Simulation summary

compound; space group; functional; remark; alloy formation enthalpy from the Fmm2 parent compounds Cu2ZnGeS2Te2 and Cu2ZnSiS2Te2 [meV per atom]
Zn2Cu4SiGeS4Te4; Amm2, No. 38; HSE06; doubtful: it includes the strain energy of another functional's geometry; 0.790